Computed values

## KTlCl2 (space group P4/mmm), V_Cl^{0}, 32-atom cell, chemical potentials of the pure elements
PBEsol results
formation energy: 3.51 eV

## NbTi2Se6 (space group C2/m)
r2SCAN+rVV10 results
formation energy: -1.18 eV per atom

## Ag3Al (space group P-6m2)
PBEsol results
density of states within about 0.2 eV of the Fermi level: 0.194 states/eV per atom

## LaH2I (space group P-3m1), sheet, 1 layer
rev-vdW-DF2 results
electron affinity: 3.94 eV

## TaNb14Mo (space group P4/mmm)
r2SCAN results
density of states within about 0.4 eV of the Fermi level: 1.305 states/eV per atom

## CoI3 (space group C2/m), sheet, 1 layer
r2SCAN+rVV10 results
ionization potential: 5.75 eV

## MgAgGaSe3 (space group Cm), I_Se (next to 1 Ag, 2 Ga and 1 Mg), I doping level: 16.7%
r2SCAN results
lattice constant a: 13.72 Å
lattice constant b: 4.557 Å
lattice constant c: 5.734 Å
mean distance from the doped site to its 4 nearest neighbours: 2.917 Å
change in volume per atom: 6.754 %

## Mg3SSe2 (space group Cc), (010) surface, 18.6 Å film
HSE06 results
ionization potential: 6.80 eV

## Pb3Sn2Se2Te3(11-20) surface (space group R3m), 6.6 Å thick
HSEsol results
remark: doubtful: it includes the strain energy of another functional's geometry
surface energy: 0.43 J/m²

## Al2GaPN2 (space group C2)
optB88-vdW results
remark: doubtful: it includes the strain energy of another functional's geometry
energy of mixing from Al2GaP3 and Al2GaN3 in the Immm structure: 276.5 meV/atom

## ordered Cd0.2Hg0.8S0.2Se0.8(100) surface (space group I-4m2), 6.4 Å thick
HSE06 results
electron affinity: 4.30 eV

## SrPd2ZnGa (space group I-4m2), neutral Sr vacancy, 25-atom cell
optB88-vdW results
density of states within about 0.4 eV of the Fermi level: 0.419 states/eV per atom